| Crystal | Symmetry | System | Functional | Remark | Result |
|---|---|---|---|---|---|
| As2GaIn | Aem2, #39 | -1.5% uniaxial strain along [001], other dimensions held | r²SCAN | - | energy relative to the unstrained cell 1.843 meV/atom; uniaxial stress, positive in tension -1.472 GPa |
| AgCo | R-3m, #166 | +2.25% uniaxial strain along [0001] | GGA-PBEsol | - | volume 13.9 Å³ per atom |
| SnHfO2S | P4/mmm | - | r²SCAN | - | density 7.019 g/cm³; mean distance to the nearest neighbour 2.312 Å; lattice constant a 4.068 Å; lattice constant c 5.164 Å; mean distance from the Sn site to its 12 nearest neighbours 3.150 Å |
| CaCdO2 | P4/mmm | - | PW91 | doubtful: the k-mesh, or the interpolation on it, may be too coarse | density of states within about 0.2 eV of the Fermi level 0.086 states/eV per atom |
| delta-WN | P-6m2 | +3% biaxial strain in the (0001) plane, other dimensions held | DFT-LDA | - | mean Fermi velocity 6.808 10⁵ m/s; energy relative to the unstrained cell 47.84 meV/atom; mean in-plane stress, positive in tension 23.68 GPa |
| Hf2N5TaTi2 | R3m, #160 | - | SevenNet-0 (machine-learned potential) | - | lowest optical phonon at the zone centre (negative if imaginary) 68.55 cm⁻¹ |
| MoNbSe8W2 | P-6m2, #187 | - | GFN1-xTB (tight binding) | doubtful: it relaxed to a cell whose proportions differ from the given one's by over 8% | density of states within about 0.4 eV of the Fermi level 0.278 states/eV per atom; shear modulus (Hill average) 26.36 GPa; Young's modulus (Hill average) 67.57 GPa; elastic constant C11 143.6 GPa; elastic constant C12 27.77 GPa; elastic constant C13 13.20 GPa |
| Ag3In4 | I4/mmm, #139 | - | DFT-LDA | doubtful: it includes the strain energy of another functional's geometry | formation energy 0.02 eV per atom |